Calculated properties

When the yttrium platinum silicide Y3Pt2Si4 [C2/m] is calculated with r2SCAN, the intraband plasma frequency is 3.19 eV, the rms Fermi velocity ⟨v_F²⟩^(1/2) is 4.45 ×10⁵ m/s, the ρ_0 × λ is 23.4 ×10⁻¹⁶ Ω m², the minimum plasma frequency is 2.49 eV, the largest intraband plasma frequency is 3.53 eV and the ρ × λ (best axis) is 19.9 ×10⁻¹⁶ Ω m². When Ca2P [I4/mmm] is calculated with r2SCAN+rVV10, the intraband plasma frequency is 0.87 eV, the rms Fermi velocity ⟨v_F²⟩^(1/2) is 1.63 ×10⁵ m/s, the ρ_0 × λ is 120 ×10⁻¹⁶ Ω m², the minimum plasma frequency is 0.32 eV, the largest intraband plasma frequency is 1.04 eV and the ρ × λ (best axis) is 86.2 ×10⁻¹⁶ Ω m². We ran r2SCAN on the La-Ga-Al compound La3Ga8Al3 [Immm] and found that its intraband plasma frequency is 3.77 eV, its rms Fermi velocity ⟨v_F²⟩^(1/2) is 6.45 ×10⁵ m/s, its ρ_0 × λ is 24.1 ×10⁻¹⁶ Ω m², its minimum plasma frequency is 3.36 eV, its largest intraband plasma frequency is 4.13 eV and its ρ × λ (best axis) is 21.5 ×10⁻¹⁶ Ω m². When the Zr-Nb-Ag compound ZrNbAg [P4/nmm] is calculated with r2SCAN, the intraband plasma frequency is 4.79 eV, the rms Fermi velocity ⟨v_F²⟩^(1/2) is 4.55 ×10⁵ m/s, the ρ_0 × λ is 10.2 ×10⁻¹⁶ Ω m², the minimum plasma frequency is 3.95 eV, the largest intraband plasma frequency is 5.16 eV and the ρ × λ (best axis) is 8.62 ×10⁻¹⁶ Ω m². We ran r2SCAN on the tantalum molybdenum carbide TaMoC [P4/nmm] and found that its intraband plasma frequency is 6.00 eV, its rms Fermi velocity ⟨v_F²⟩^(1/2) is 5.47 ×10⁵ m/s, its ρ_0 × λ is 8.68 ×10⁻¹⁶ Ω m², its minimum plasma frequency is 5.70 eV, its largest intraband plasma frequency is 6.15 eV and its ρ × λ (best axis) is 8.43 ×10⁻¹⁶ Ω m². We ran r2SCAN on the lithium nickel silicide Li2NiSi3 [P63/mmc] and found that its intraband plasma frequency is 3.17 eV, its rms Fermi velocity ⟨v_F²⟩^(1/2) is 6.02 ×10⁵ m/s, its ρ_0 × λ is 31.4 ×10⁻¹⁶ Ω m², its minimum plasma frequency is 2.89 eV, its largest intraband plasma frequency is 3.30 eV and its ρ × λ (best axis) is 30.2 ×10⁻¹⁶ Ω m². When the scandium rhodium germanide Sc2RhGe [P21/m] is calculated with r2SCAN, the intraband plasma frequency is 3.51 eV, the rms Fermi velocity ⟨v_F²⟩^(1/2) is 4.73 ×10⁵ m/s, the ρ_0 × λ is 20.6 ×10⁻¹⁶ Ω m², the minimum plasma frequency is 1.84 eV, the largest intraband plasma frequency is 5.25 eV and the ρ × λ (best axis) is 10.3 ×10⁻¹⁶ Ω m². When the Sc-Ru-Rh-Ga compound Sc4Ru2RhGa [R-3m] is calculated with r2SCAN, the intraband plasma frequency is 4.13 eV, the rms Fermi velocity ⟨v_F²⟩^(1/2) is 4.17 ×10⁵ m/s, the ρ_0 × λ is 13.0 ×10⁻¹⁶ Ω m², the minimum plasma frequency is 4.13 eV, the largest intraband plasma frequency is 4.14 eV and the ρ × λ (best axis) is 12.7 ×10⁻¹⁶ Ω m². When the Nd-Be compound NdBe13 [Fm-3c] is calculated with r2SCAN, the intraband plasma frequency is 4.08 eV, the rms Fermi velocity ⟨v_F²⟩^(1/2) is 5.84 ×10⁵ m/s and the ρ_0 × λ is 18.6 ×10⁻¹⁶ Ω m². We ran r2SCAN on the palladium sulfide Pd13S2 [P-1] and found that its intraband plasma frequency is 2.56 eV, its rms Fermi velocity ⟨v_F²⟩^(1/2) is 2.59 ×10⁵ m/s, its ρ_0 × λ is 20.6 ×10⁻¹⁶ Ω m², its minimum plasma frequency is 2.42 eV, its largest intraband plasma frequency is 2.77 eV and its ρ × λ (best axis) is 17.9 ×10⁻¹⁶ Ω m². We ran r2SCAN on the Sc-Co-Pd compound Sc4CoPd2 [R-3m] and found that its intraband plasma frequency is 3.36 eV, its rms Fermi velocity ⟨v_F²⟩^(1/2) is 4.14 ×10⁵ m/s, its ρ_0 × λ is 18.7 ×10⁻¹⁶ Ω m², its minimum plasma frequency is 3.26 eV, its largest intraband plasma frequency is 3.41 eV and its ρ × λ (best axis) is 18.0 ×10⁻¹⁶ Ω m². When the calcium palladium phosphide Ca4Pd5P5 [Cmcm] is calculated with r2SCAN, the intraband plasma frequency is 3.08 eV, the rms Fermi velocity ⟨v_F²⟩^(1/2) is 4.54 ×10⁵ m/s, the ρ_0 × λ is 25.5 ×10⁻¹⁶ Ω m², the minimum plasma frequency is 2.27 eV, the largest intraband plasma frequency is 3.95 eV and the ρ × λ (best axis) is 15.3 ×10⁻¹⁶ Ω m². When the Hf-Zr-Mn-Rh compound HfZrMnRh [P4mm] is calculated with r2SCAN, the intraband plasma frequency is 3.04 eV, the rms Fermi velocity ⟨v_F²⟩^(1/2) is 5.36 ×10⁵ m/s, the ρ_0 × λ is 30.1 ×10⁻¹⁶ Ω m², the minimum plasma frequency is 2.40 eV, the largest intraband plasma frequency is 3.32 eV and the ρ × λ (best axis) is 25.3 ×10⁻¹⁶ Ω m². When KAg2HfCl8 [P-1] is calculated with r2SCAN+rVV10, the intraband plasma frequency is 1.38 eV, the rms Fermi velocity ⟨v_F²⟩^(1/2) is 3.72 ×10⁵ m/s, the ρ_0 × λ is 96.0 ×10⁻¹⁶ Ω m², the minimum plasma frequency is 0.06 eV, the largest intraband plasma frequency is 2.39 eV and the ρ × λ (best axis) is 32.1 ×10⁻¹⁶ Ω m². We ran r2SCAN on the V-W-Mo compound V3W4Mo4 [C2/m] and found that its intraband plasma frequency is 6.08 eV, its rms Fermi velocity ⟨v_F²⟩^(1/2) is 7.00 ×10⁵ m/s, its ρ_0 × λ is 9.92 ×10⁻¹⁶ Ω m², its minimum plasma frequency is 5.64 eV, its largest intraband plasma frequency is 6.86 eV and its ρ × λ (best axis) is 7.98 ×10⁻¹⁶ Ω m². We ran r2SCAN on La2Cu4Ga3Sn [P-4m2] and found that its intraband plasma frequency is 4.57 eV, its rms Fermi velocity ⟨v_F²⟩^(1/2) is 5.65 ×10⁵ m/s, its ρ_0 × λ is 14.0 ×10⁻¹⁶ Ω m², its minimum plasma frequency is 3.67 eV, its largest intraband plasma frequency is 4.96 eV and its ρ × λ (best axis) is 11.9 ×10⁻¹⁶ Ω m². When Ta2Ni3Ga [P63/mmc] is calculated with r2SCAN, the intraband plasma frequency is 3.11 eV, the rms Fermi velocity ⟨v_F²⟩^(1/2) is 2.18 ×10⁵ m/s, the ρ_0 × λ is 13.0 ×10⁻¹⁶ Ω m², the minimum plasma frequency is 2.99 eV, the largest intraband plasma frequency is 3.35 eV and the ρ × λ (best axis) is 12.2 ×10⁻¹⁶ Ω m². When the Sc-Mo-Fe compound ScMo2Fe9 [R-3m] is calculated with r2SCAN, the intraband plasma frequency is 2.93 eV, the rms Fermi velocity ⟨v_F²⟩^(1/2) is 2.60 ×10⁵ m/s, the ρ_0 × λ is 16.1 ×10⁻¹⁶ Ω m², the minimum plasma frequency is 2.88 eV, the largest intraband plasma frequency is 2.96 eV and the ρ × λ (best axis) is 15.3 ×10⁻¹⁶ Ω m². When the Pt-Zn-Al compound PtZn2Al [Pmmn] is calculated with r2SCAN, the intraband plasma frequency is 6.50 eV, the rms Fermi velocity ⟨v_F²⟩^(1/2) is 9.71 ×10⁵ m/s, the ρ_0 × λ is 11.7 ×10⁻¹⁶ Ω m², the minimum plasma frequency is 5.59 eV, the largest intraband plasma frequency is 7.35 eV and the ρ × λ (best axis) is 9.66 ×10⁻¹⁶ Ω m². When the titanium platinum phosphide Ti2PtP2 [P63/mmc] is calculated with r2SCAN, the intraband plasma frequency is 2.45 eV, the rms Fermi velocity ⟨v_F²⟩^(1/2) is 3.05 ×10⁵ m/s, the ρ_0 × λ is 28.1 ×10⁻¹⁶ Ω m², the minimum plasma frequency is 2.42 eV, the largest intraband plasma frequency is 2.51 eV and the ρ × λ (best axis) is 27.0 ×10⁻¹⁶ Ω m². When the Zr-Pd-In compound Zr3Pd2In3 [P-62m] is calculated with r2SCAN, the intraband plasma frequency is 2.82 eV, the rms Fermi velocity ⟨v_F²⟩^(1/2) is 2.95 ×10⁵ m/s, the ρ_0 × λ is 22.6 ×10⁻¹⁶ Ω m², the minimum plasma frequency is 2.06 eV, the largest intraband plasma frequency is 3.92 eV and the ρ × λ (best axis) is 14.2 ×10⁻¹⁶ Ω m². When LaCuPO [P4/nmm] is calculated with r2SCAN, the intraband plasma frequency is 3.41 eV, the rms Fermi velocity ⟨v_F²⟩^(1/2) is 4.60 ×10⁵ m/s, the ρ_0 × λ is 20.0 ×10⁻¹⁶ Ω m², the minimum plasma frequency is 0.65 eV, the largest intraband plasma frequency is 4.15 eV and the ρ × λ (best axis) is 13.6 ×10⁻¹⁶ Ω m². We ran r2SCAN+rVV10 on the potassium sodium protactinium selenide K4NaPa3Se8 [R-3m] and found that its intraband plasma frequency is 0.81 eV, its rms Fermi velocity ⟨v_F²⟩^(1/2) is 1.35 ×10⁵ m/s, its ρ_0 × λ is 109 ×10⁻¹⁶ Ω m², its minimum plasma frequency is 0.31 eV, its largest intraband plasma frequency is 0.96 eV and its ρ × λ (best axis) is 76.1 ×10⁻¹⁶ Ω m². We ran r2SCAN on the La-Ni-Zn compound LaNi6Zn6 [Immm] and found that its intraband plasma frequency is 3.53 eV, its rms Fermi velocity ⟨v_F²⟩^(1/2) is 3.68 ×10⁵ m/s, its ρ_0 × λ is 15.8 ×10⁻¹⁶ Ω m², its minimum plasma frequency is 2.55 eV, its largest intraband plasma frequency is 4.66 eV and its ρ × λ (best axis) is 9.90 ×10⁻¹⁶ Ω m². When the Hf-Pt-Cu compound Hf2PtCu [P21/m] is calculated with r2SCAN, the intraband plasma frequency is 3.05 eV, the rms Fermi velocity ⟨v_F²⟩^(1/2) is 3.34 ×10⁵ m/s, the ρ_0 × λ is 19.0 ×10⁻¹⁶ Ω m², the minimum plasma frequency is 2.58 eV, the largest intraband plasma frequency is 3.49 eV and the ρ × λ (best axis) is 15.7 ×10⁻¹⁶ Ω m². We ran r2SCAN on the lanthanum yttrium aluminum oxide La2YAlO [P4/mmm] and found that its intraband plasma frequency is 3.74 eV, its rms Fermi velocity ⟨v_F²⟩^(1/2) is 4.33 ×10⁵ m/s, its ρ_0 × λ is 16.1 ×10⁻¹⁶ Ω m², its minimum plasma frequency is 3.68 eV, its largest intraband plasma frequency is 3.84 eV and its ρ × λ (best axis) is 15.4 ×10⁻¹⁶ Ω m². We ran r2SCAN on the Ta-Nb-Ru compound Ta3Nb3Ru2 [Immm] and found that its intraband plasma frequency is 5.28 eV, its rms Fermi velocity ⟨v_F²⟩^(1/2) is 6.72 ×10⁵ m/s, its ρ_0 × λ is 12.9 ×10⁻¹⁶ Ω m², its minimum plasma frequency is 4.20 eV, its largest intraband plasma frequency is 5.76 eV and its ρ × λ (best axis) is 10.9 ×10⁻¹⁶ Ω m². We ran r2SCAN+rVV10 on the copper manganese telluride CuMn5Te8 [F-43m] and found that its intraband plasma frequency is 2.80 eV, its rms Fermi velocity ⟨v_F²⟩^(1/2) is 4.62 ×10⁵ m/s, its ρ_0 × λ is 30.5 ×10⁻¹⁶ Ω m² and its degree of spin polarization of the current is 100 %. We ran r2SCAN on the zinc chromium selenide ZnCr5Se8 [F-43m] and found that its intraband plasma frequency is 1.35 eV, its rms Fermi velocity ⟨v_F²⟩^(1/2) is 1.89 ×10⁵ m/s, its ρ_0 × λ is 54.4 ×10⁻¹⁶ Ω m² and its degree of spin polarization of the current is 100 %. We ran r2SCAN on the Ni-Ir-Ga compound NiIr2Ga3 [P-3m1] and found that its intraband plasma frequency is 4.47 eV, its rms Fermi velocity ⟨v_F²⟩^(1/2) is 6.44 ×10⁵ m/s, its ρ_0 × λ is 17.1 ×10⁻¹⁶ Ω m², its minimum plasma frequency is 3.34 eV, its largest intraband plasma frequency is 4.93 eV and its ρ × λ (best axis) is 13.5 ×10⁻¹⁶ Ω m². We ran r2SCAN+U+rVV10 on Ag2MnBr6 [Pnnm] and found that its intraband plasma frequency is 1.01 eV, its rms Fermi velocity ⟨v_F²⟩^(1/2) is 1.39 ×10⁵ m/s, its ρ_0 × λ is 77.5 ×10⁻¹⁶ Ω m², its minimum plasma frequency is 0.88 eV, its largest intraband plasma frequency is 1.14 eV and its ρ × λ (best axis) is 64.9 ×10⁻¹⁶ Ω m². We ran r2SCAN on the La-Pd-Au compound La3Pd2Au3 [Cmcm] and found that its intraband plasma frequency is 2.78 eV, its rms Fermi velocity ⟨v_F²⟩^(1/2) is 3.74 ×10⁵ m/s, its ρ_0 × λ is 25.3 ×10⁻¹⁶ Ω m², its minimum plasma frequency is 1.93 eV, its largest intraband plasma frequency is 3.52 eV and its ρ × λ (best axis) is 16.8 ×10⁻¹⁶ Ω m².